DFT results

Within PBEsol, Rh4CoSi2 (R-3m) (spins up-up-down) is found to have a maximum site-projected spin moment of 1.716 μ_B, a N(E) within ~0.4 eV of E$_{F}$ of 0.855 states/eV per atom and a spin polarisation in the vicinity of the Fermi level of -14.89 %.